First-principles data

Q: What does LDA give for Mn$_{2}$GaAl (Pmmm) (non-spin-polarized)?
A: The density of states within about 0.4 eV of the Fermi energy is 1.808 states/eV per atom.

Task: estimate the RPBE result for TiTa$_{2}$NbCo$_{8}$ (R3m) (uniaxial strain ε = +1.6% along [0001]).
Answer: density of states within about 0.4 eV of the Fermi energy 1.422 states/eV per atom, spin polarization around the Fermi energy -9.87 % and maximum site-projected spin moment 0.299 Bohr magnetons

Q: What does PBE give for Na$_{2}$W$_{3}$O$_{9}$ (P-3m1)?
A: The density of states within about 0.4 eV of the Fermi energy is 0.164 states/eV per atom.

Task: estimate the PBE+D3(BJ) result for TaW3S4Se4 (P3m1).
Answer: density of states within about 0.4 eV of the Fermi energy 0.194 states/eV per atom

Task: estimate the TPSS result for MoSnS$_{3}$Se (P3m1) (keeping the MoReS$_{3}$Se lattice).
Answer: density of states within about 0.4 eV of the Fermi energy 0.272 states/eV per atom

Task: estimate the optB88-vdW result for Pd$_{3}$As$_{2}$Se$_{2}$ (C2/m) (shear strain of +1.8% between the [010] and [001] directions).
Answer: density of states within about 0.4 eV of the Fermi energy 0.381 states/eV per atom

Task: estimate the LDA result for MnPt5Ni6 (P4/mmm) (+2% biaxial strain in the (001) plane).
Answer: density of states within about 0.4 eV of the Fermi energy 1.609 states/eV per atom, spin polarization around the Fermi energy -22.42 % and maximum site-projected spin moment 3.290 Bohr magnetons

Task: estimate the SCAN result for In$_{3}$PSb$_{2}$ (Fmmm) (remark: doubtful: the cell's symmetry or starting geometry may have kept it from a lower structure).
Answer: density of states within about 0.4 eV of the Fermi energy 0.526 states/eV per atom